Computed values

Q: What does r²SCAN give for CuZn2InS4 in #31?
A: The E_f is -0.81 eV per atom.